diffusion of the interstitial H along the Σ3 (112)[1-10] symmetric tilt grain boundary in CsCl-type NiAl by r²SCAN (remark: not checked against measurements) => segregation energy referenced to the identical defect in bulk NiAl (negative values favor segregation) -0.36 eV
diffusion of the Ni vacancy along the coincidence interface of NiAl(110) with Ru(0001), matched at 8:15 surface cells, rotated by 30°, Ru strained by -0.2% and -2.2% by RPBE (remark: the same calculation in r2SCAN missed its lab check; an idealized interface) => segregation energy referenced to the identical defect in bulk NiAl (negative values favor segregation) -0.35 eV